Within PBEsol, Cr_Ga in GaN (neutral, 3 unpaired electrons) (remark: from a small supercell, whose images affect the defect strongly) is found to have a nearest-neighbor Cr–N distance of 1.93 Å, a distance between Cr and its 2nd closest neighboring N atom of 1.94 Å, a d(Cr–N) for the 3rd nearest N atom of 1.95 Å and a Cr–N distance (4th nearest N atom) of 1.96 Å.